Computed values

MgCd2SeTe2(11-20) slab in P3m1, d_slab = 4.5 Å by WC (remark: doubtful: it includes the strain energy of another functional's geometry) => γ_surf 0.29 J/m2
SnSiC2(11-20) slab in R3m, d_slab = 6.7 Å by PBE => γ_surf 1.82 J/m2
SrAg2As2(100) slab in P4/nmm, d_slab = 11.0 Å by PET-OMat-S (machine-learned potential) => γ_surf 0.57 J/m2
NaInSe2 in R-3m, (11-20) surface, 7.9 Å film by LDA (remark: doubtful: it includes the strain energy of another functional's geometry) => γ_surf 0.44 J/m2
SrAl2Si2(11-20) slab in P-3m1, d_slab = 6.3 Å by r2SCAN (remark: doubtful: it includes the strain energy of another functional's geometry) => γ_surf 0.93 J/m2
TaAl in R-3m, (11-20) surface, 5.8 Å film by PET-OMat-S (machine-learned potential) => γ_surf 1.75 J/m2
LuRu2Si2(100) slab in I4/mmm, d_slab = 8.3 Å by PET-OMAD-S (machine-learned potential) => γ_surf 2.32 J/m2
tetragonal BaFe2As2 in I4/mmm, (100) surface, 5.9 Å film by PBE (remark: doubtful) => γ_surf 1.25 J/m2
Ga2PAs(11-20) slab in P3m1, d_slab = 5.9 Å by PBEsol => γ_surf 0.72 J/m2
WTiC2(10-10) slab in R-3m, d_slab = 3.5 Å by LDA => γ_surf 3.21 J/m2
B2 ScCd(110) slab in Pm-3m, d_slab = 7.4 Å by PET-MAD-S 1.6 (machine-learned potential) => γ_surf 1.25 J/m2
BaCa2As2(100) slab in Cmc21, d_slab = 6.9 Å by SevenNet-l3i5 (machine-learned potential) => γ_surf 0.59 J/m2